Calculated properties

crystal; space group; system; theory; remark; result
TaC; Fm-3m; nickel diffusion via vacancies, Ta-site substitutional–vacancy pair, vacancy also on the Ta site; HSE06 on r2SCAN geometries; "not checked against measurements; a lower path may be missing; a hybrid on so coarse a k-mesh is unreliable in a metal; activation energies built on it missed their lab check"; migration barrier in all three dimensions 4.86 eV
the aqueous oxidation of the Si-Si bond of Si(OH)F-Si on an edge of a ten-atom cage cut from silicon and capped with H, as on a (100) face (a cluster model of silicon) by H2O2; -; 3 further explicit waters, etchant at 1 mol/L, multistep oxidation; r2SCAN-D4/SMD//B3LYP-D4; "this method missed its lab check; the change with temperature is unreliable"; log₁₀(k_TST/s⁻¹) per bond (80 °C, [etchant] = 1 M) 5.9
H at an interstitial site in amorphous InGaZnO4 formed by cooling at 270 K/ps; -; N = 168 atoms, sample 1, EF − E_CBM = 0, with respect to ½H2; r²SCAN; "a learned potential made the glass; the activation energy is too high, to judge by measurements"; formation energy of the most stable site plus percolation barrier for migration, charge +1 0.27 eV
amorphous Ta2O5 with 4.7 OH per nm²; -; (cyclopentadienyl)tris(dimethylamido)hafnium adsorbed, 1.27 nm² cell; HSE06-D3(BJ)//r2SCAN+rVV10; "not checked against measurements; one patch of a glass that a learned potential made; the slab has a lower form"; E_ads of the molecule (negative = bound) -2.10 eV
monoclinic HfO2; -; substitutional sodium on the hafnium site, total magnetic moment 2 μB for q = +1 and 1 μB for q = 0; r²SCAN; "the same atoms are lower as another defect; one charge would lose its carrier to a band; the host also self-traps holes; from an extrapolated curve; such barriers missed their lab check, and real ones can be far lower"; "classical barrier for hole capture at charge state 0 (configuration-coordinate diagram) 0.25 eV; non-radiative hole-capture barrier by Marcus theory, starting from charge state 0 0.26 eV"
gas-phase reaction TaHI4 → TaI3 + HI; -; -; ωB97M-V; "not checked against measurements; spin-contaminated; the products need a change of spin"; "single-step barrier height in enthalpy at 298 K 214.5 kJ mol⁻¹; Gibbs activation energy of the one-step reaction at 298 K and 1 bar 211 kJ mol⁻¹; Gibbs activation energy of the one-step reaction at 500 K and 1 bar 209 kJ mol⁻¹; Gibbs activation energy of the one-step reaction at 700 K and 1 bar 208 kJ mol⁻¹; one-step activation entropy at 298 K and 1 bar 12 J/(mol K)"
β-Si3N4; P63/m; Fe on Si's site, charge -2, spin 2, about Cs symmetry, nucleus: Si with 4 N at 1.65 to 1.75 Å, 3.08 Å from the atom with the most spin; r2SCAN on HSE06 geometries; the isotropic part lacks core polarization; "²⁹Si a_iso -1.53 MHz; ²⁹Si anisotropic HFCC A_aniso (A∥ = A_iso + 2A_aniso) -0.38 MHz"
diamond cubic Si; Fd-3m; S on Si's site, net spin 1 μB at charge +1 and 0 μB at charge 0; DD-r2SCAN; such barriers missed their lab check, and real ones can be far lower; nonradiative electron capture barrier in the Marcus approximation, charge state +1 before capture 0.91 eV
gaseous Ge(allyl)2; -; name: bis(allyl)germanium; ωB97X-D3(BJ); -; "shortest distance from the central germanium atom to a ligand carbon atom 2.036 Å; center-to-ligand d_max(Ge–C) 3.980 Å; allyl-Ge-allyl angle 83 degrees"
Sb substituting for Si at the coincidence interface of tetragonal MoSi2(110) with Si-terminated 3C-SiC(111); -; one impurity atom per 0.71 nm², near-coincidence match of 4:9 surface cells, in-plane rotation 0.1°, misfit accommodated by straining SiC -2% and -2.3%; r²SCAN; "not checked against measurements; an idealized interface, with no sites tried inside the SiC"; segregation energy at the most stable site, relative to a substitutional site in bulk MoSi2 (negative = favorable segregation) -1.11 eV
bare Cu(111) versus hydroxylated monoclinic ZrO2(-111), with 4.5 bridging OH per nm²; -; initial uptake of tetrakis(tert-butoxo)hafnium with no inhibitor, precursor at 10 Pa; transition-state theory on rev-vdW-DF2//r2SCAN+rVV10 (no better than guessing on published processes); "this method missed its lab check on sticking probabilities; first steps on ideal surfaces, not a film's selectivity; this approach missed its lab check on selectivity"; log10 uptake rate on Cu(111) minus log10 uptake rate on ZrO2 at 150 °C -5.1
NiAl; Pm-3m; freestanding 0.43-nm-thick (100)-oriented thin film, 3 atomic layers, symmetric Al termination; r²SCAN; not checked against measurements; "E − E_bulk per atom (0 K, μ of excess atoms set to that of metallic Al) 0.492 eV per atom; surface energy per nominal area at 0 K (excess atoms referenced to Al metal) 1.45 J m-2"
the reaction MoCl4* + SiH3* → MoCl3* + SiH3Cl* on Si-terminated Mo3Si(110); -; -; rev-vdW-DF2; this method missed its lab check; activation energy Ea (reference: reactants adsorbed separately) 0.74 eV
amorphous In-Ga-Zn-O (In:Ga:Zn = 1:1:2); -; "O atom (bonded to 1 In and 2 Ga; 3.37 Å from the defect) at interstitial H (charge +1; as a hydroxyl; nearest metals Zn at 2.2 Å, Zn at 2.5 Å, In at 2.6 Å, In at 2.8 Å and In at 2.8 Å)"; HSE06 on r2SCAN geometries; "such values missed their lab check; a learned potential made the glass"; electric quadrupole coupling constant C_Q of the O-17 nucleus -4.12 MHz
the reaction Ti(CH3)Cl3(g) + 9/2 [Al(CH3)2Cl]2(g) → Al3Ti(s) + 6 Al(CH3)Cl2(g) + 13 CH3(g); -; -; rev-vdW-DF2; this method missed its lab check, putting depositions too far uphill; "ΔE_rxn (electronic) 28.57 eV; reaction free energy ΔG(T = 200 °C, pi = 1 bar for each gas) 17.61 eV; reaction free energy ΔG(T = 300 °C, pi = 1 bar for each gas) 15.63 eV; reaction free energy ΔG(T = 400 °C, pi = 1 bar for each gas) 13.67 eV"
Pt; Fm-3m; freestanding NW (wire axis ∥ [110], D = 0.74 nm), 8 atoms per unit cell; RPBE on rescaled PBEsol geometries; not checked against measurements; "energy per atom relative to the bulk crystal at 0 K 0.847 eV per atom; surface excess energy based on nominal area at 0 K 1.62 J m-2"
W segregated at the fcc Rh Σ5 (210)[001] symmetric tilt GB; -; solute concentration per unit boundary area: 1.24 nm⁻²; RPBE; the same calculation in r2SCAN missed its lab check; segregation energy at the most favorable segregation site, referenced to the lowest-energy bulk Rh site (negative means segregation is favorable) -0.06 eV
amorphous In-Ga-Zn-O (In:Ga:Zn = 1:3:2); -; "O atom (bonded to 2 Ga and 1 Zn; 3.09 Å from the defect) at an O vacancy (charge +2; the missing O was bonded to 2 In and 1 Ga; nearest metals Ga at 2.0 Å, Ga at 2.4 Å, In at 2.4 Å, In at 3.0 Å and Ga at 3.0 Å)"; LAK on r2SCAN geometries; "such values missed their lab check; a learned potential made the glass; includes a lasting rearrangement of the glass; the sign means little, as η is near 1"; electric quadrupole coupling constant C_Q of the O-17 nucleus 5.02 MHz
the gas-phase dissociative electron attachment e⁻ + nHexNH2 → NH2CH2CH2CH2CH2 + C2H5⁻; -; parent molecule: hexylamine; PBE0-D3(BJ)//ωB97X-D3(BJ); not checked against measurements; thermochemical threshold at 0 K 3.98 eV
decomposition of surface-bound Ru(OH) to RuO* and H* on Ru/Si-terminated CsCl-type RuSi (110); -; -; optB88-vdW//rev-vdW-DF2; this method puts whole depositions too far uphill; reaction energy for separately adsorbed reactants and products 0.60 eV
α-cristobalite SiO2(101) with 4.9 Q³ silanols/nm²; -; "C atom (in C8H19HfN2; bonded to 2 H, N and C; one of 3 alike) of the adsorbed product of the step O-Hf(NEt2)3* → O-Hf(NEt2)(NEtCHMe)* + HNEt2 (earlier: Hf(NEt2)4 binds at O-H and loses NEt2 as HNEt2), adsorption density 0.61 nm⁻²"; HSE06 ΔSCF on r2SCAN+rVV10 geometries; "not checked against measurements; the product may have lower forms"; core-level C 1s binding-energy shift (relative to C bonded to 2 H, N and C in gaseous Hf(NEt2)4) 0.01 eV
bare, distorted (100) surface of cubic TaN; -; "surface N atom (bonded to Ta, and to C of the adsorbate; 1.6 Å above the adsorbate-free surface's top heavy atom) beside reacted CO (turned into CNO (with N from the slab, on Ta)), adsorption density 0.65 nm⁻²"; r2SCAN+rVV10; "the thin slab distorts; the surface is metastable, as it has a lower form; includes a rearrangement of the slab; other products may be lower"; "length of the N–Ta bond 2.21 Å; length of the N-C bond to the adsorbed species 1.19 Å"
dissociation of adsorbed AlI3 into adsorbed AlI2 and I on the Al/Co-terminated CoAl(110) surface; -; -; r2SCAN+rVV10//rev-vdW-DF2; "the same calculation in rev-vdW-DF2 missed its lab check; it probably has a faster way to split; the slab's lower magnetic state isn't used"; transition-state energy referenced to the vapour-phase reactant -3.71 eV
titanium-doped Hf0.5Zr0.5O2, monoclinic P21/c polymorph, 6.25% cation-site doping; -; on a (001) polar-phase template at +1% epitaxial strain, in its own energetically favored orientation, one Hf15Zr15Ti2O64 quasirandom configuration; HSE06 on r2SCAN+rVV10 geometries; not checked against measurements; calculated VBM–CBM gap (counting any defect levels) 4.7 eV
asymmetric 48.2° grain boundary (5 -7 1)/(-1 -1 1) (Σ15) in fluorite PtAl2; -; -; PBEsol; not checked against measurements; grain boundary energy 0.74 J m-2
YPt2Si2; P4/nmm; r2SCAN structure; PBEsol + Boltzmann transport with a constant mean free path; not checked against measurements; "three-axis average of the transverse orbital MR at a field-mean free path product of 100 T nm 2.6 %; three-axis average of the transverse orbital MR at a field-mean free path product of 1000 T nm 56 %; orbital Δρ/ρ (B ∥ I, three-axis average, Bℓ = 100 T nm) 1.0 %; orbital Δρ/ρ (B ∥ I, three-axis average, Bℓ = 1000 T nm) 15 %"
S-decorated O vacancy near the interface of amorphous Al2O3 on amorphous In3GaZn2O8; -; 0.4 Å from interface 1 on the amorphous In3GaZn2O8 side; HSE06; "one site in one model; a lower structure may be missing; the passivant doesn't stay bonded at the defect; includes a wider rearrangement of the stack; an unsure charge correction; not checked against measurements"; "dissociation energy for release of a free S atom, EF = E_VBM of a-In3GaZn2O8 6.20 eV; S binding energy with EF at midgap of a-In3GaZn2O8 (free-atom reference, positive = bound) 3.93 eV"
gas-phase reaction BCl2(NEt2) → BCl(NEt2) + Cl; -; -; r2SCAN-D4//PBE0-D3(BJ); not checked against measurements; bond dissociation energy at 298 K (as an enthalpy) 488.8 kJ mol⁻¹
Al2SiO5 with an amorphous structure; -; one H2 molecule, min.-energy site, 1 cell, d(center–nearest atom) = 2.37 Å in pristine glass, min. contact d(H···O) = 2.27 Å; rev-vdW-DF2 on r2SCAN+rVV10 geometries; "not checked against measurements; a learned potential made the glass"; insertion energy (from the gas phase, negative when bound) -0.17 eV
complexation equilibrium [Ba(H2O)9]²⁺ + C3H2O4²⁻ ⇌ [Ba(C3H2O4)(H2O)6] + 3 H2O in water; -; ligand, in any protonation state: malonate; LC-ωPBE-D3(BJ)/SMD//B3LYP-D4 with no outer waters; "the same calculation in ωB97M-V/SMD missed its lab check; the method's mean absolute error on like measurements is 8.8 log units"; base-10 logarithm of the binding constant K at 25 °C 7.4
gas-phase reaction W(C2H4)(CO)4⁻ → W(CO)4⁻ + C2H4; -; -; ωB97M-V//ωB97X-D3(BJ); not checked against measurements; dissociation energy D_0 1.52 eV
LaZn2; Imma; structure optimized with r2SCAN, axes chosen so that b > c > a; r2SCAN+SOC + Boltzmann transport with a constant relaxation time; the same calculation in r2SCAN missed its lab check on Hall coefficients for a constant mean free path; "295 K ordinary Hall coeff. (low field, B along a, − for electrons, + for holes) -0.088 ×10⁻¹⁰ m³/C; ordinary RH at 295 K (H ∥ b, low-field limit, negative if electron-like) -1.88 ×10⁻¹⁰ m³/C; 295 K low-field ordinary Hall coefficient (B along c, electrons negative, holes positive) 3.70 ×10⁻¹⁰ m³/C; direction-averaged initial slope dρ_H/dB of the ordinary Hall resistivity at 295 K (negative if electron-like) 0.580 ×10⁻¹⁰ m³/C"